Simulation summary

Sr2H3I [P-3m1], (11-20) surface, 10.6 Å film by LDA -> calculated band gap 2.12 eV
Ge3H, 2D slab, F-terminated in place of the outermost H by PBEsol -> calculated band gap 0.21 eV
MgPbO2 [P4mm], 2D slab, layer count 4 by LDA -> calculated band gap 1.93 eV
Bi4AsTe4Cl [C2/m], 2D slab, layer count 2 by PBE+D3 (remark: doubtful: the gap is so narrow that the bands may be crossed or inverted) -> calculated band gap 0.06 eV
(0001) MoSn2 surface [P6222], 7.4 Å thick film by optB88-vdW -> calculated band gap 0.00 eV
(110) chromium tetraboride surface [Immm], 4.8 Å thick film by BLYP (remark: doubtful) -> calculated band gap 0.00 eV
Sb6SSe2Te6 [Cm], 2D slab, number of layers: 1 by HSE06@PBE -> calculated band gap 1.22 eV
TaTiSi2 [Cmmm], (100) surface, 7.1 Å film by PW91 -> calculated band gap 0.00 eV